Formula, Symmetry, Method, Volume [Å³/atom]
K3Mn10Ge2As5, P4mm, DFT (r2SCAN), 21.4